Simulation summary

With r2SCAN meta-GGA, we obtain for niobium on the silicon site (Nb_Si) in 4H-silicon carbide (4H structure, k site of the Si sublattice, charge-neutral defect, 1 unpaired spin) (remark: rough, as its electronic state depends on the k-points; the force constants are rough) an on-site force constant of Nb along the softest direction of 16.7 eV/Å², an intermediate principal value of the onsite force-constant tensor Φii of the niobium atom of 18.4 eV/Å² and an on-site spring constant k_max of niobium in the direction of greatest stiffness of 30.7 eV/Å².